With r²SCAN, we obtain for orthorhombic Hf₃PtN (space group Cmcm) a g(E_F) of 0.43 per eV per atom.
With r²SCAN, we obtain for La2Ni4Sb3As (space group P-4m2) a g(E_F) of 0.38 per eV per atom.
With r²SCAN, we obtain for tetragonal Mg₄NiIr (space group P4/mmm) a g(E_F) of 0.36 per eV per atom.
Calculations on hexagonal Zr₃Ti₂Ga₃ (space group P6₃/mcm) with r²SCAN yield a g(E_F) of 0.62 per eV per atom.
Calculations on TaV5C4 (space group C2/m) with r²SCAN yield a g(E_F) of 0.51 per eV per atom.
Calculations on rhombohedral AgZn₄Al₂ (space group R3̄m) with r²SCAN yield a g(E_F) of 0.30 per eV per atom.
With r²SCAN, we obtain for ZrPt2Au (space group I4/mmm) a g(E_F) of 0.30 per eV per atom.
With r²SCAN, we obtain for orthorhombic Ba₂PtGa₅ (space group Cmcm) a g(E_F) of 0.27 per eV per atom.
Calculations on trigonal Ca₃ScAl₈ (space group P3m1) with r²SCAN yield a g(E_F) of 0.48 per eV per atom.
Calculations on monoclinic Ca₄Ag₅Au₂ (space group P2/m) with r²SCAN yield a g(E_F) of 0.35 per eV per atom.
With r²SCAN, we obtain for Ta2V3Mo3 (space group Immm) a g(E_F) of 0.92 per eV per atom.
With r²SCAN, we obtain for monoclinic Sr₂In₃Sn (space group Cm) a g(E_F) of 0.38 per eV per atom.
With r²SCAN, we obtain for monoclinic ScNi₄ (space group C2/m) a g(E_F) of 0.80 per eV per atom.
Calculations on tetragonal Sc₂ZrGaO (space group P4/mmm) with r²SCAN yield a g(E_F) of 0.67 per eV per atom.
Calculations on HfCo4Au (space group F-43m) with r²SCAN yield a g(E_F) of 1.03 per eV per atom.
Calculations on rhombohedral YCu₉Ag₂ (space group R3̄m) with r²SCAN yield a g(E_F) of 0.40 per eV per atom.